Calculations on BeZn$_4$S$_3$Se$_2$ (I$\bar{4}$m2, No. 119) with PBEsol yield a ΔH$_f$ of -0.77 eV per atom.
With RPA@r2SCAN, we obtain for HfV2NiSi2 (R-3m) a ΔH$_f$ of -0.04 eV per atom.
Calculations on Ba4Bi2S (I4/mmm) with HSE06 yield a ΔH$_f$ of -1.37 eV per atom.
With PET-OMat-S (machine-learned potential), we obtain for AgHg$_2$AlS$_4$ (I$\bar{4}$2m, No. 121) a ΔH$_f$ of -0.44 eV per atom.
Calculations on WAg$_2$Co (Cmcm, No. 63) with PBEsol yield a ΔH$_f$ of 0.60 eV per atom.
Calculations on Ag$_5$Cu$_3$ (I4mm, No. 107) with r2SCAN+D3(BJ)-ATM yield a ΔH$_f$ of 0.10 eV per atom.
With r2SCAN, we obtain for MgHgTe$_2$ (Aem2, No. 39) a ΔH$_f$ of -0.61 eV per atom.
With MACE-MPA-0 (machine-learned potential), we obtain for Pt$_5$Cu$_3$ (P4/mmm, No. 123) a ΔH$_f$ of -0.12 eV per atom.
Calculations on Rh$_3$Ga (I4/mmm, No. 139) with r2SCAN yield a ΔH$_f$ of -0.35 eV per atom.
Calculations on NaPdAu$_3$C$_6$N$_6$ (P312, No. 149) with PBEsol yield a ΔH$_f$ of 0.38 eV per atom.
Calculations on Pt$_3$Ni (P4/mmm, No. 123) with HSE06 (remark: doubtful: it includes the strain energy of another functional's geometry) yield a ΔH$_f$ of -0.23 eV per atom.
Calculations on Sr$_3$C (Cmme, No. 67) with r2SCAN+SOC (remark: doubtful: it includes the strain energy of another functional's geometry) yield a ΔH$_f$ of 0.50 eV per atom.
With PET-OMat-S (machine-learned potential), we obtain for RuCu$_3$Ga$_5$ (I$\bar{4}$m2, No. 119) a ΔH$_f$ of 0.04 eV per atom.
Calculations on SnMoSe$_4$ (C2/m, No. 12) with r2SCAN (remark: doubtful: it includes the strain energy of another functional's geometry) yield a ΔH$_f$ of -0.37 eV per atom.
With TPSS, we obtain for ScGe3S6H3 (R3m) (remark: doubtful: it includes the strain energy of another functional's geometry) a ΔH$_f$ of -0.24 eV per atom.
Calculations on NiTa2Br12 (P-1) with r2SCAN (remark: doubtful: it includes the strain energy of another functional's geometry) yield a ΔH$_f$ of -1.09 eV per atom.